DFT results

| Compound | Space group | System | Theory | Remark | Result |
|---|---|---|---|---|---|
| tetragonal barium titanium oxide | - | selenium-on-oxygen substitution (Se_O), on the 1b site with 2 Ti neighbours at a mean 2.05 Å, with the pure elements as reservoirs | r²SCAN with HSE06 band edges | the perfect host is probably unstable at 0 K; not checked against measurements | midgap formation energy 5.77 eV; equilibrium charge state for a mid-gap Fermi level 0.00 e |
| Mg substituting for Cu at the (211) twin boundary in θ-CuAl2 | - | 1.36 solute atoms per nm² | LAK + Landauer transport | the same calculation in r2SCAN missed its lab check on pure metals' clean boundaries; may include another fault beside the boundary; a lower, rearranged form isn't counted; may not be converged | segregation-induced change in GB specific resistance 0.021 fΩ m²; RA 0.969 fΩ m²; mean electron reflection probability 47.4 %; Landauer–Büttiker conductance per unit area 0.4898 ×10¹⁵ S/m² |
| C | Fd-3m | Ge on C's site next to Mg on C's site, charge -1, spin 1/2, about Cs symmetry, nucleus: C with 4 C at 1.51 to 1.55 Å, 4.37 Å from the atom with the most spin, mean of 2 alike | HSE06 hybrid DFT | - | A_iso(¹³C) 15.7 MHz; ¹³C anisotropic hyperfine parameter b (A∥ = a + 2b) 1.21 MHz; Voronoi spin population of the atom 0.013 electrons; s-orbital spin population in the atom's PAW sphere 0.002 electrons; atomic p spin population ρp (PAW sphere) 0.004 electrons |
| amorphous In-Ga-Zn oxide (In:Ga:Zn = 1:4:1) | - | O atom (bonded to 1 In and 2 Ga; 3.48 Å from the defect) at an O vacancy holding one H (charge +1; as H on metal; the missing O was bonded to 1 In and 2 Ga; nearest metals Ga at 2.0 Å, In at 2.1 Å, Ga at 2.2 Å, Ga at 3.1 Å and In at 3.6 Å) | HSE06 on r²SCAN geometries | such values missed their lab check; a learned potential made the glass | nuclear quadrupole coupling constant C_Q of ¹⁷O 5.52 MHz |
| amorphous SiOCN with 11% H (modelled as Si40O40N18C10H14) | - | reaction Si-C + HBr → Si-Br + H-C of one molecule with one Si-C bond, at one 1.84 Å bond picked as typical, with the attacked Si bonded to 1 O and 3 C, and the leaving C to 2 H and 2 Si at angles of 105°, 109° and 114° to the bond, at the transition state | r²SCAN+rVV10 | the glass is a bond-switching model; the highest of 2 saddles; a higher saddle may lie on the way | imaginary frequency ν‡ with the rest of the glass network frozen 53 1/cm; Si–C distance (attacked atom to leaving atom) 2.86 angstrom; distance of the molecule's bromine atom from the attacked silicon atom 3.46 angstrom; Br(molecule)–H(transferred) distance 4.27 angstrom; distance of the transferred hydrogen atom from the leaving carbon atom 1.11 angstrom |
| Ga₂O₃ in the amorphous phase | - | Ga atom (bonded to 5 O; 3.65 Å from the defect) at an O vacancy holding one H (charge +1; as H on metal; the missing O was bonded to 3 Ga; nearest metals Ga at 1.7 Å, Ga at 1.9 Å, Ga at 2.8 Å, Ga at 2.9 Å and Ga at 3.2 Å) | LAK on r²SCAN geometries | such values missed their lab check; a learned potential made the glass | C_Q(⁷¹Ga) -13.7 MHz |
| Si(111) with one Cl on each top Si atom | - | etch step (*Si)2SiCl2 → the surface without it + SiCl2(g) (SiCl2 leaving; once the site has reacted with 1 Cl2), 1.15 nm² cell | HSE06-D3(BJ)//r²SCAN+rVV10 | r2SCAN+rVV10 missed its lab check on barriers; a structure isn't fully relaxed; an adsorbed atom starts beneath the surface; includes the strain of a crowded layer; its electronic state is in doubt | reaction barrier 1.24 eV |
| monoclinic hafnium dioxide | P2₁/c | silicon-scandium pair (Si_Hf–Sc_Hf), charge -2, spin 1/2, about C1 symmetry, nucleus: Si with 3 O at 1.66 to 1.68 Å, part of the defect and with the most spin | r²SCAN on HSE06 geometries | the isotropic part lacks core polarization | ²⁹Si isotropic hyperfine coupling constant -1625 MHz; ²⁹Si dipolar hyperfine coupling T (A∥ = a_iso + 2T) -60.4 MHz |
| zinc-blende InP | F-43m | Sn on In's site next to a vacancy of P, charge +1, spin 1/2, about Cs symmetry, nucleus: In with 4 P at 2.55 to 2.58 Å, 4.22 Å from the atom with the most spin, mean of 2 alike | r²SCAN on HSE06 geometries | this charge is never the stable one | Voronoi spin population of the atom 0.012 electrons |
| uncovered, distorted (100) face of TaN in its cubic phase | - | C atom (bonded to 3 F and C) of intact adsorbed CF3COOH, coverage 0.65 per nm² | PBEsol ΔSCF on r²SCAN+rVV10 geometries | not checked against measurements; the thin slab distorts; the surface is metastable, as it has a lower form; the slab is probably too thin, so it may be 0.4 eV off | vacuum-referenced C 1s binding-energy shift (work function of the adsorbate-free surface added) vs. gas-phase CF₃COOH (C bonded to 3 F and C) -3.75 eV |
| sapphire (aluminium oxide) | - | silicon-calcium pair (Si_Al–Ca_Al), charge +1, spin 1/2, about C1 symmetry, nucleus: Al with 6 O at 1.80 to 2.18 Å, 2.18 Å from the atom with the most spin | r²SCAN on HSE06 geometries | - | aluminum-27 nuclear quadrupole coupling eQV_zz/h -6.79 MHz; Voronoi spin population of the atom -0.005 electrons |
| WSi2 | I4/mmm | 0.2 at.% excess W | r²SCAN + dilute-defect thermodynamics | this method missed its lab check on diffusion in compounds; may not be converged with the cell's size | Q_eff for basal-plane diffusion via Si vacancies at 300 °C, E_f + Em 1.33 eV; Q_eff for basal-plane diffusion via W vacancies at 300 °C, E_f + Em 11.04 eV; Q_eff (E_f + Em) for diffusion via Si interstitials, ⊥ c, 300 °C 7.70 eV |
| adsorbed Si₃H₈ on the Si-terminated (111) surface of C54-phase TiSi₂ at a N(CH₃)₂ precoverage of 3.7 nm⁻² | - | 1.36 nm² cell | rev-vdW-DF2 | an adsorbed state may be short-lived; it may split as it lands | d_max(Si-H) within the adsorbate 1.50 angstrom; adsorbate Si–Si bond length 2.35 angstrom |
| MgZn3Se4 | P-43m | Sb on Se's site, an ordered alloy | HSE06 hybrid DFT | - | dNN(Sb–Se) at q = +4 2.62 angstrom; magnitude of the Sb displacement from its lattice site for defect charge +4 1.58 angstrom; dNN(Sb–Se) at q = +3 2.68 angstrom; magnitude of the Sb displacement from its lattice site for defect charge +3 1.16 angstrom; dNN(Sb–Zn) at q = +1 2.60 angstrom; magnitude of the Sb displacement from its lattice site for defect charge +1 0.66 angstrom |
| Si vacancy near the heterointerface of Si₀.₅Ge₀.₅ coherently grown on Si(001) | - | 7.5 Å into the Si from interface 1, at a site bonded to 4 Si | HISS | one site in one model; the same calculation in HSE06 missed its lab check | disproportionation energy U_eff for 2 D^q → D^(q+1) + D^(q−1), q = +1 0.26 eV; disproportionation energy U_eff for 2 D^q → D^(q+1) + D^(q−1), q = 0 0.43 eV; disproportionation energy U_eff for 2 D^q → D^(q+1) + D^(q−1), q = -1 0.32 eV |
| Ir(hfac)(CO)2 adsorbed on Ir(211) precovered with 5.5 H per nm² | - | 1.82 nm² cell, hfac: hexafluoroacetylacetonate | r²SCAN+rVV10//rev-vdW-DF2 | the same calculation in rev-vdW-DF2 missed its lab check on clean surfaces | chemisorption or physisorption energy (negative if bound) -3.72 eV |